Q: What does r2SCAN+D4 give for Cs3TeO3F3 (R3) (remark: without LO-TO splitting)?
A: The highest zone-center phonon is 772 cm-1.

Q: What does vdW-DF-C09 give for PtSi2 (Fm-3m) (remark: without LO-TO splitting)?
A: The highest zone-center phonon is 314 cm-1.

Task: estimate the r²SCAN result for Be2Cd2S3Se (Amm2) (at 5 gigapascals) (remark: without LO-TO splitting).
Answer: highest zone-center phonon 567 cm-1

Q: What does LDA give for MgC2 (P42/mnm) (+0.5% biaxial strain in the (001) plane) (remark: without LO-TO splitting)?
A: The highest zone-center phonon is 1971 cm-1.

Task: estimate the HSE result for Ir5Tl (Cmmm) (remark: without LO-TO splitting).
Answer: highest zone-center phonon 193 cm-1

Task: estimate the MACE-MPA-0 (machine-learned potential) result for ordered In0.2Al0.8P (Imm2) (remark: without LO-TO splitting).
Answer: highest zone-center phonon 441 cm-1

Task: estimate the r²SCAN result for W2GaCuO6 (R3) (biaxial ε_∥ = -0.8%, (0001) plane) (remark: without LO-TO splitting).
Answer: highest zone-center phonon 675 cm-1

Q: What does BLYP give for cubic caesium cadmium chloride (Pm-3m) (biaxial ε_∥ = +1.5%, (001) plane) (remark: without LO-TO splitting)?
A: The highest zone-center phonon is 201 cm-1.